At the r2SCAN level, a LaMg2Ga4(112) slab (Immm, #71) shows a surface energy of 0.9 J/m2. According to PBEsol, the (100) surface of Ta5V (Cmmm) has a surface energy of 2.6 J/m2.